* CrSiTe3 (space group R-3), +2.4% uniaxial strain parallel to [1-100]: PET-OMat-S+D3(BJ) (machine-learned potential) strain-induced change in total energy 3.640 meV per atom, longitudinal stress in uniaxial tension (+) or compression (−) 1.922 GPa
* LiScS2 (space group P3m1): PBEsol (remark: without LO-TO splitting) highest optical phonon frequency at Γ 411 cm^-1
* SnPbTi2O6 (space group I4mm): r²SCAN (remark: doubtful) electron band mass 1.08 m_0
* AlGa2AuBa (space group I-4m2): HSE06 (remark: without LO-TO splitting) highest optical phonon frequency at Γ 236 cm^-1
* Ir2Rh2Cu (space group Cm), at 10 GPa: r²SCAN theoretical band-gap energy 0.00 eV
* ordered FrMnBr0.5Cl2.5 (space group Amm2), +1.6% uniaxial strain parallel to [100]: PBEsol (remark: not the ground state) lowest Γ-point phonon frequency excluding acoustic modes (imaginary reported as negative) 20.60 cm^-1
* ordered InAs0.75Sb0.25 (space group Pmm2): PET-MAD-S 1.6 (machine-learned potential) (remark: without LO-TO splitting) highest optical phonon frequency at Γ 215 cm^-1
* In2AlNAs2 (space group P3m1): r²SCAN+SOC volume 22.0 Å^3/atom
* Al2InY4N7 (space group R3m): PBEsol (remark: without LO-TO splitting) highest optical phonon frequency at Γ 643 cm^-1
* NiRuTa2 (space group P4/mmm): BEEF-vdW (remark: without LO-TO splitting) highest optical phonon frequency at Γ 215 cm^-1
* Pd2AgAu (space group P2/m): MS-PBEl theoretical band-gap energy 0.00 eV
* In3NaP2Te2 (space group P-4m2), (001) in-plane biaxial strain of -1%: HISS theoretical direct band gap 1.634 eV, strain-induced change in total energy 1.368 meV per atom, mean biaxial stress (tension positive) -0.722 GPa
* LuTaO4 (space group Cmc21): r²SCAN electron band mass 1.63 m_0
* ordered NI0.75Br0.25Cl (space group P-1): HSE06+D3(BJ) volume 30.4 Å^3/atom
* TiZr2S5Se (space group Cm): rVV10 E_f -1.54 eV atom⁻¹
* AgPN2 (space group I-42d): HSE06 theoretical band-gap energy 3.36 eV